{"formula": "ZrSnSe4", "sg": "Cmc21", "case": "sheet, 3 layers", "xc": "r2SCAN+D3(BJ)", "E_vac − E_VBM [eV]": 5.0}
{"formula": "KTlCu2Cl4", "sg": "I222", "case": "(100) surface, 11.0 Å film", "xc": "N12", "E_vac − E_VBM [eV]": 5.8}
{"formula": "AuInTe2(100) surface", "sg": "No. 4", "case": "13.7 Å film", "xc": "PBEsol", "E_vac − E_VBM [eV]": 5.1}
{"formula": "Pb3Sn2S4Se", "sg": "I4mm", "case": "(110) surface, 11.7 Å film", "xc": "r2SCAN", "E_vac − E_VBM [eV]": 4.0}
{"formula": "Pb3SnS2Se2(110) surface", "sg": "No. 123", "case": "14.9 Å film", "xc": "r2SCAN", "E_vac − E_VBM [eV]": 4.1}
{"formula": "Cu2InAlS4", "sg": "I-42m", "case": "(100) surface, 13.5 Å film", "xc": "PBEsol", "E_vac − E_VBM [eV]": 4.8}
{"formula": "Re2S3Se", "sg": "No. 2", "case": "2D form, 1 layer", "xc": "rev-vdW-DF2", "E_vac − E_VBM [eV]": 5.8}
{"formula": "WMo4S4Se6", "case": "2D form", "xc": "MS1", "remark": "doubtful", "E_vac − E_VBM [eV]": 5.7}
{"formula": "SrMg2F6(11-20) surface", "sg": "No. 162", "case": "7.9 Å film", "xc": "HSEsol", "E_vac − E_VBM [eV]": 9.9}
{"formula": "Ba2MgBi2(100) surface", "sg": "No. 36", "case": "5.0 Å film", "xc": "PBEsol", "E_vac − E_VBM [eV]": 2.8}
{"formula": "MgCdHgTe3(010) surface", "sg": "No. 8", "case": "9.2 Å film", "xc": "PBEsol", "E_vac − E_VBM [eV]": 5.4}
{"formula": "Li2SiO3(110) surface", "sg": "No. 36", "case": "14.0 Å film", "xc": "HSE06@PBE", "E_vac − E_VBM [eV]": 7.1}